Computed values

Compound; Symmetry; Functional; Np spin moment magnitude (with SOC) [μ_B]; Total spin moment M_spin with spin–orbit coupling (SOC) [μB per formula unit]
Ra2NpO2(PO4)2; No. 12; r²SCAN; 0.75; 0.94